[DFT (r2SCAN)] Ga4N2AsSb (space group P-4m2), P substitutional on Sb, 1 out of 4 (remark: doubtful): density of states within about 0.4 eV of the Fermi energy = 0.114 states/eV per atom
[DFT (PBEsol)] CaCoGa4 (space group Pmma), neutral Co vacancy, 24-atom cell: density of states within about 0.4 eV of the Fermi energy = 0.330 states/eV per atom
[MACE-MPA-0 (machine-learned potential)] YCo2Ga2 (space group P4/nmm) (remark: without LO-TO splitting): ω_max(Γ) = 260 cm⁻¹
[mTASK] IrSnSe (space group P21/c), (100) surface, 11.8 Å film: conduction band minimum below the vacuum level = 3.55 eV
[DFT (r2SCAN)] Hf4NbC2N3 (space group Cm), H substituting for C (site 1 of 2), 1 in 6: lattice parameter a = 10.16 angstrom, b-axis lattice constant = 4.530 angstrom, c-axis length = 7.181 angstrom, average of the 6 shortest interatomic distances from the doping site = 2.295 angstrom, relative change in mean atomic volume = -0.606 %
[SevenNet-0 (machine-learned potential)] BaRh2GaAs (space group I4mm): K_0 = 53 GPa
[DFT (r2SCAN)] In7AlAs8 (space group I-4m2), Zn substituting for In (site 2 of 2), 1 in 14 (remark: doubtful): substitution energy E_sub = 0.67 eV
[mTASK] BiTeSe4 (space group P2/m), sheet, 2 layers: density of states within about 0.2 eV of the Fermi energy = 0.392 states/eV per atom